Task: estimate the PBEsol ΔSCF on r2SCAN+rVV10 geometries result for a B atom (bonded to 3 F, and to O of the surface) of intact adsorbed BF3 on OH/H-terminated Si(100)-(2×1) (one of each per dimer, all OH on the same side of the dimer row) (areal coverage of 0.85 per square nanometer) (remark: its lab check passed, but had no case like this).
Answer: B 1s core-electron binding energy (CEBE) from the adsorbate-free substrate's vacuum level on a scale anchored to one measured line 198.90 eV